{"formula": "MgHfZnCd", "sg": "Cm", "xc": "PET-OMAD-S (machine-learned potential)", "formation energy [eV per atom]": -0.1}
{"formula": "Mn-Fe-Co-Pd compound MnFe4Co2Pd", "sg": "I4/mmm", "xc": "PBEsol", "formation energy [eV per atom]": 0.1}
{"formula": "manganese monosilicide (MnSi)", "sg": "Pm-3m", "xc": "LDA", "formation energy [eV per atom]": -0.5, "experimental value": "MnSi (P213): formation enthalpy = -58.8 kJ/mol, or -0.305 eV/atom (298 K)"}
{"formula": "Cl4 I2 K2 Te1", "sg": "I4/m", "xc": "PET-OMat-S (machine-learned potential)", "formation energy [eV per atom]": -1.3}
{"formula": "GST124 (GeSb2Te4)", "sg": "I-4m2", "xc": "LDA", "remark": "doubtful: it includes the strain energy of another functional's geometry", "formation energy [eV per atom]": 0.0, "experimental value": "GeSb2Te4 (phase not stated): formation enthalpy = -92 kJ/mol"}
{"formula": "rubidium lead antimonide (Rb2PbSb2)", "sg": "Ibam", "xc": "rSCAN", "remark": "doubtful: it includes the strain energy of another functional's geometry", "formation energy [eV per atom]": -0.4}
{"formula": "ordered MgS0.6Se0.4", "sg": "Cm", "xc": "SevenNet-0 (machine-learned potential)", "formation energy [eV per atom]": -1.3}
{"formula": "Nb-Co-Ni-Al compound Nb2Co5NiAl4", "sg": "I4/mmm", "xc": "PET-OMat-S (machine-learned potential)", "formation energy [eV per atom]": -0.4}
{"formula": "ordered La4AsTe2Se0.5S0.5", "sg": "C2/m", "xc": "BEEF-vdW", "formation energy [eV per atom]": -1.7}
{"formula": "Nb3MoC2N2", "sg": "P3m1", "xc": "SCAN", "formation energy [eV per atom]": -0.8}
{"formula": "HfZr2CrC4", "sg": "P-1", "case": "P-1 order", "xc": "MACE-MPA-0 (machine-learned potential)", "formation energy [eV per atom]": -0.6}
{"formula": "C5H13Cl3N2Cd", "sg": "P21", "xc": "rVV10", "formation energy [eV per atom]": -0.4}
{"formula": "Ba-Cu-Pd-Zn compound Ba8Cu3Pd3Zn2", "sg": "P1", "xc": "PBEsol", "formation energy [eV per atom]": -0.2}
{"formula": "cobalt zirconium oxide (CoZrO3)", "sg": "R-3", "xc": "PBEsol", "formation energy [eV per atom]": -2.2}
{"formula": "ZnAt2", "sg": "I-42d", "xc": "optB86b-vdW", "remark": "doubtful: it includes the strain energy of another functional's geometry", "formation energy [eV per atom]": -0.6}
{"formula": "lithium barium copper arsenide (LiBa2CuAs2)", "sg": "P-6m2", "xc": "N12", "formation energy [eV per atom]": -0.7}